Calculated properties

At the r2SCAN+rVV10 with HSE06 band edges level, tetragonal Si3Ge(210) [diamond structure (310)] on a cubic SrS(100) substrate shows a valence offset (film less substrate) of 1.66 eV and a conduction offset (film less substrate) of -0.936 eV.

At the r2SCAN+rVV10 with HSE06 band edges level, cubic CdF2(110) on a cubic MgSe2(110) substrate shows a valence offset (film less substrate) of -4.91 eV and a conduction offset (film less substrate) of -2.35 eV.

According to r2SCAN+rVV10 with HSE06 band edges, cubic RbCl(110) on a rhombohedral NaInS2(10-14) substrate has a valence offset (film less substrate) of -1.99 eV and a conduction offset (film less substrate) of 1.50 eV.

According to r2SCAN+rVV10 with HSE06 band edges, cubic CaS(100) on a cubic SiGe(110) substrate, lattice match 2 has a valence offset (film less substrate) of -2.47 eV and a conduction offset (film less substrate) of -0.0812 eV.

At the r2SCAN+rVV10 with HSE06 band edges level, cubic CdTe(110) on a zircon-type HfSiO4(101) substrate shows a valence offset (film less substrate) of 2.23 eV and a conduction offset (film less substrate) of -3.77 eV.

According to r2SCAN+rVV10 with HSE06 band edges, Fm-3m SrCl2(111) on R-3c Fe2O3(0001) has a valence offset (film less substrate) of -0.0289 eV and a conduction offset (film less substrate) of 3.18 eV.

According to r2SCAN+rVV10 with HSE06 band edges, F-43m AlSb(110) on F-43m ZnS(110) has a valence offset (film less substrate) of 1.47 eV and a conduction offset (film less substrate) of -0.375 eV.

According to r2SCAN+rVV10 with HSE06 band edges, I41/amd TiO2(112) on I41/a SrZnF4(001) has a valence offset (film less substrate) of 1.75 eV and a conduction offset (film less substrate) of -2.31 eV.

According to r2SCAN+rVV10 with HSE06 band edges, hexagonal WSe2(0001) on an α-CdP2(110) substrate has a valence offset (film less substrate) of -0.230 eV and a conduction offset (film less substrate) of -0.932 eV.

At the r2SCAN+rVV10 with HSE06 band edges level, cubic SrO(100) on a tetragonal TlSe(110) substrate shows a valence offset (film less substrate) of -1.27 eV and a conduction offset (film less substrate) of 2.98 eV.

At the r2SCAN+rVV10 with HSE06 band edges level, Pm-3m LaAlO3(110) on R3c BiFeO3(11-20) shows a valence offset (film less substrate) of -0.837 eV and a conduction offset (film less substrate) of 0.652 eV.

At the r2SCAN+rVV10 with HSE06 band edges level, Fm-3m RbF(100) on Fd-3m Ge(100) shows a valence offset (film less substrate) of -5.82 eV and a conduction offset (film less substrate) of 1.25 eV.

At the r2SCAN+rVV10 with HSE06 band edges level, zircon-type TbAsO4(100) on a rhombohedral CdCN2(11-20) substrate (remark: 4f levels left out) shows a valence offset (film less substrate) of -2.54 eV and a conduction offset (film less substrate) of -0.141 eV.

At the r2SCAN+rVV10 with HSE06 band edges level, Pnnm OsP2(101) on Pnnm RuP2(101) shows a valence offset (film less substrate) of -0.0802 eV and a conduction offset (film less substrate) of 0.251 eV.

At the r2SCAN+rVV10 with HSE06 band edges level, rock-salt LiI(100) on a rhombohedral InGaZnO4(11-20) substrate, lattice match 2 shows a valence offset (film less substrate) of 0.977 eV and a conduction offset (film less substrate) of 2.95 eV.

According to r2SCAN+rVV10 with HSE06 band edges, cubic PbSe(100) on a cubic KMnF3(100) substrate has a valence offset (film less substrate) of 1.34 eV and a conduction offset (film less substrate) of -3.43 eV.

According to r2SCAN+rVV10 with HSE06 band edges, cubic K2PtCl6(100) on a tetragonal K2PdCl4(001) substrate has a valence offset (film less substrate) of -0.836 eV and a conduction offset (film less substrate) of -0.960 eV.

According to r2SCAN+rVV10 with HSE06 band edges, cubic KCl(100) on a rhombohedral NaLuS2(10-14) substrate has a valence offset (film less substrate) of -2.09 eV and a conduction offset (film less substrate) of 1.26 eV.

At the r2SCAN+rVV10 with HSE06 band edges level, cubic NaCl(100) on a trigonal Nd2O2Se(01-11) substrate, lattice match 2 (remark: 4f levels left out) shows a valence offset (film less substrate) of -2.66 eV and a conduction offset (film less substrate) of 1.05 eV.

At the r2SCAN+rVV10 with HSE06 band edges level, F-43m CdS(110) on P63/m PrBr3(10-10) (remark: 4f levels left out) shows a valence offset (film less substrate) of 1.05 eV and a conduction offset (film less substrate) of -1.15 eV.

According to r2SCAN+rVV10 with HSE06 band edges, cubic AgCl(110) on a cubic Y2O3(110) substrate has a valence offset (film less substrate) of 1.52 eV and a conduction offset (film less substrate) of -1.80 eV.

According to r2SCAN+rVV10 with HSE06 band edges, rhombohedral LaCuO2(01-12) on a cubic CdS(100) substrate has a valence offset (film less substrate) of -0.214 eV and a conduction offset (film less substrate) of 1.49 eV.

According to r2SCAN+rVV10 with HSE06 band edges, hexagonal MoTe2(0001) on a tetragonal RbN3(100) substrate has a valence offset (film less substrate) of 0.990 eV and a conduction offset (film less substrate) of -3.36 eV.

According to r2SCAN+rVV10 with HSE06 band edges, rhombohedral Al2O3(0001) on a tetragonal LaOF(101) substrate has a valence offset (film less substrate) of -0.0462 eV and a conduction offset (film less substrate) of 1.76 eV.

According to r2SCAN+rVV10 with HSE06 band edges, rhombohedral CaCO3(10-14) on an orthorhombic SrCO3(100) substrate has a valence offset (film less substrate) of 0.155 eV and a conduction offset (film less substrate) of 0.885 eV.

At the r2SCAN+rVV10 with HSE06 band edges level, cubic BaS(100) on a rhombohedral CsICl2(12-32) substrate shows a valence offset (film less substrate) of 1.92 eV and a conduction offset (film less substrate) of 1.78 eV.

At the r2SCAN+rVV10 with HSE06 band edges level, trigonal Li2ZrF6(10-11) on a monoclinic BiVO4(11-1) substrate, lattice match 2 shows a valence offset (film less substrate) of -3.00 eV and a conduction offset (film less substrate) of 2.84 eV.

According to r2SCAN+rVV10 with HSE06 band edges, P-3m1 SnSe2(0001) on Cmcm Ta3N5(001) has a valence offset (film less substrate) of -0.654 eV and a conduction offset (film less substrate) of -1.62 eV.

According to r2SCAN+rVV10 with HSE06 band edges, SiO2(100) (I-42d) on a ferroelectric orthorhombic ZrO2(110) substrate, lattice match 2 has a valence offset (film less substrate) of -0.102 eV and a conduction offset (film less substrate) of 2.22 eV.

According to r2SCAN+rVV10 with HSE06 band edges, tetragonal ZnF2(101) on a hexagonal MoS2(0001) substrate has a valence offset (film less substrate) of -3.69 eV and a conduction offset (film less substrate) of 1.02 eV.

According to r2SCAN+rVV10 with HSE06 band edges, Fm-3m KF(100) on F-43m CdSe(100) has a valence offset (film less substrate) of -3.58 eV and a conduction offset (film less substrate) of 3.43 eV.

According to r2SCAN+rVV10 with HSE06 band edges, P63/m Si3N4(10-10) on F-43m AlAs(110) has a valence offset (film less substrate) of -0.736 eV and a conduction offset (film less substrate) of 3.07 eV.